Computed values

Crystal; Space group; System; Method; Remark; Result
In1 O6 Sc3; Ia3̄, #206; -; HSE06 hybrid DFT; -; magnetization M 0.00 μB/atom
Ge1 Ni4 Y1; P6̄m2, #187; -; r2SCAN meta-GGA; -; "mass density 7.90 g/cm³; energy relative to competing phases 41 meV/atom; atomisation energy per atom 4.87 eV atom⁻¹; total DOS at the Fermi energy 0.50 per eV per atom"
Sr2CuTeF3; P4/nmm; -; HSE06 hybrid DFT; -; theoretical minimum vertical gap between the valence and conduction bands 2.76 eV
C1 N1 Nd1 Th1; P4/nmm, #129; -; r2SCAN meta-GGA; 4f moments left out; magnetization M 0.00 μB/atom
Ge3 O16 Zr5; I4̄, #82; -; r2SCAN meta-GGA; -; ΔEf -3.02 eV atom⁻¹
Al1 F6 In1; Fm3̄m, #225; -; r2SCAN meta-GGA; -; ΔEf -3.32 eV atom⁻¹
Mg8 Mo1 Sb15 Sn7 Te1; P1, #1; -; r2SCAN+rVV10; -; compression modulus 41 GPa
Cu2 In1 Ni1; Cmcm, #63; (0 1 0) surface plane, spin-unpolarized; r2SCAN meta-GGA; -; work function 4.46 eV
As1 Ir5 Sc1; P4/mmm, #123; -; r2SCAN meta-GGA; -; ΔEf -0.36 eV atom⁻¹
Ba4 Bi3 K1 Sr3 Te3; R3, #146; (112̄0) surface plane; r2SCAN+rVV10; -; surface energy 0.63 J/m2
Al2 Ni1 Pd1; Fm3̄m, #225; -; r2SCAN meta-GGA; -; magnetization M 0.00 μB/atom
Cd2 O9 Ta2 Zn2; P3̄c1, #165; -; r2SCAN meta-GGA; -; compression modulus 164 GPa